Computed values

r²SCAN with semicore states gives a Zn atom (bonded to 4 O at 1.88 to 2.09 Å) in amorphous In-Ga-Zn oxide (In:Ga:Zn = 1:2:1) (defect-free, quenched sample 1) (remark: such values missed their lab check; a learned potential made the glass) a ⁶⁷Zn C_Q of 52.2 MHz.
DFT (r2SCAN) gives a Zn atom (bonded to 4 O; 2.30 Å from the defect) at interstitial H (charge -1; as a hydroxyl; nearest metals Zn at 2.3 Å, Zn at 2.5 Å, In at 2.8 Å, In at 2.8 Å and Zn at 2.9 Å) in amorphous phase of In-Ga-Zn-O with 3:1:2 cation stoichiometry (remark: such values missed their lab check; a learned potential made the glass; it may ionize in a larger cell; metals trap two of the electrons, and in HSE06 such forms are almost never as stable as charge +1) a ⁶⁷Zn C_Q of 17.9 MHz and a quadrupolar asymmetry parameter ηQ of 0.80.
LAK on r²SCAN geometries predicts that a Zn atom (neighbours O at 1.94, 2.05 and 2.09 Å; H at 1.54 Å; nearest metal Ga at 2.70 Å; 1.54 Å from the defect) at an O vacancy holding one H (charge -1; as H on metal; the missing O was bonded to 2 In and 2 Zn; nearest metals In at 1.7 Å, Zn at 1.8 Å, In at 2.1 Å, Zn at 2.3 Å and Ga at 3.4 Å) in low-density amorphous InGaZnO4 (5.24 g/cm³) (remark: such values missed their lab check; a learned potential made the glass; it may ionize in a larger cell; metals trap two of the electrons, and in HSE06 such forms are almost never as stable as charge +1; the sign means little, as η is near 1) has a ⁶⁷Zn C_Q of 41.8 MHz and a quadrupolar asymmetry parameter ηQ of 0.96.
HSE06 on r²SCAN geometries gives a Zn atom (bonded to 5 O; 3.38 Å from the defect) at interstitial H (charge -1; as H on metal; nearest metals Ga at 1.6 Å, Zn at 2.0 Å, Ga at 2.6 Å, Ga at 2.9 Å and Ga at 3.0 Å) in amorphous phase of In-Ga-Zn-O with 1:3:2 cation stoichiometry (remark: such values missed their lab check; a learned potential made the glass; usually not the lowest form at this charge) a ⁶⁷Zn C_Q of 28.3 MHz.